DFT results

- Ni2MnMg3 (space group Fd-3m, #227): r²SCAN mean Mg on-site force constant 76 N/m, mean Mn on-site force constant 150 N/m, mean Ni on-site force constant 107 N/m
- SrNi(CN)4·5H2O (space group C2/m): r²SCAN+rVV10 mean Sr on-site force constant 118 N/m, mean Ni on-site force constant 415 N/m, mean C on-site force constant 729 N/m, mean O on-site force constant 569 N/m, mean N on-site force constant 633 N/m, mean H on-site force constant 275 N/m
- Mn2SO6H2 (space group C2/c, #15): r²SCAN+U mean Mn on-site force constant 141 N/m, mean H on-site force constant 276 N/m, mean S on-site force constant 1207 N/m, mean O on-site force constant 359 N/m
- InMg2AgS4 (space group Cm, #8): r²SCAN mean Ag on-site force constant 49 N/m, mean Mg on-site force constant 107 N/m, mean In on-site force constant 155 N/m, mean S on-site force constant 126 N/m
- Li2CN2 (dilithium cyanamide) (space group I4/mmm, #139): r²SCAN mean Li on-site force constant 74 N/m, mean C on-site force constant 888 N/m, mean N on-site force constant 505 N/m
- Ca2ScOsO6 (space group P21/c): r²SCAN mean Ca on-site force constant 115 N/m, mean Sc on-site force constant 257 N/m, mean Os on-site force constant 650 N/m, mean O on-site force constant 199 N/m
- delafossite copper(I) chromite: r²SCAN+U mean Cu on-site force constant 170 N/m, mean Cr on-site force constant 367 N/m, mean O on-site force constant 266 N/m
- RhSbS4 (space group C2/m, #12): r²SCAN+rVV10 mean Rh on-site force constant 304 N/m, mean Sb on-site force constant 226 N/m, mean S on-site force constant 149 N/m
- GaSO4F (space group P-1, #2): r²SCAN mean Ga on-site force constant 302 N/m, mean S on-site force constant 1265 N/m, mean O on-site force constant 393 N/m, mean F on-site force constant 153 N/m
- Ga (elemental gallium) (space group Cmcm, #63): r²SCAN mean Ga on-site force constant 53 N/m
- BiFePtO6 (space group P-31c): r²SCAN+U mean Bi on-site force constant 260 N/m, mean Fe on-site force constant 237 N/m, mean Pt on-site force constant 667 N/m, mean O on-site force constant 191 N/m
- SrBaF2 (space group R-3m, #166): r²SCAN mean Ba on-site force constant 73 N/m, mean Sr on-site force constant 63 N/m, mean F on-site force constant 47 N/m
- CrMnLaSr3O8 (space group Amm2, #38): r²SCAN+U mean Sr on-site force constant 132 N/m, mean La on-site force constant 185 N/m, mean Mn on-site force constant 458 N/m, mean Cr on-site force constant 358 N/m, mean O on-site force constant 172 N/m
- NaFeGe2O6 (space group C2/c): r²SCAN+U mean Na on-site force constant 48 N/m, mean Fe on-site force constant 249 N/m, mean Ge on-site force constant 583 N/m, mean O on-site force constant 266 N/m
- perovskite calcium zirconium sulfide (space group Pnma, #62): r²SCAN mean Ca on-site force constant 66 N/m, mean Zr on-site force constant 163 N/m, mean S on-site force constant 108 N/m
- PdErSb (space group F-43m, #216): r²SCAN mean Er on-site force constant 131 N/m, mean Pd on-site force constant 101 N/m, mean Sb on-site force constant 131 N/m
- SnCrO4 (space group C2/m, #12): r²SCAN+U mean Cr on-site force constant 353 N/m, mean Sn on-site force constant 414 N/m, mean O on-site force constant 234 N/m
- CuCa2 (space group Pnma, #62): r²SCAN+rVV10 mean Ca on-site force constant 46 N/m, mean Cu on-site force constant 59 N/m
- ScVO4 (scandium orthovanadate) (space group Cmcm, #63): r²SCAN mean Sc on-site force constant 209 N/m, mean V on-site force constant 797 N/m, mean O on-site force constant 245 N/m
- AgYBaTe3 (space group Cmcm, #63): r²SCAN+rVV10 mean Ag on-site force constant 55 N/m, mean Ba on-site force constant 51 N/m, mean Y on-site force constant 86 N/m, mean Te on-site force constant 84 N/m
- Mg2BaSe3 (space group Immm, #71): r²SCAN+rVV10 mean Ba on-site force constant 49 N/m, mean Mg on-site force constant 81 N/m, mean Se on-site force constant 87 N/m
- Sn7TiO16 (space group Immm, #71): r²SCAN mean Ti on-site force constant 278 N/m, mean Sn on-site force constant 419 N/m, mean O on-site force constant 235 N/m
- TiSnP2O8 (space group P21/m, #11): r²SCAN mean Ti on-site force constant 382 N/m, mean Sn on-site force constant 144 N/m, mean P on-site force constant 963 N/m, mean O on-site force constant 336 N/m
- RhPtCuS4 (space group Imma, #74): r²SCAN mean Cu on-site force constant 66 N/m, mean Pt on-site force constant 338 N/m, mean Rh on-site force constant 292 N/m, mean S on-site force constant 191 N/m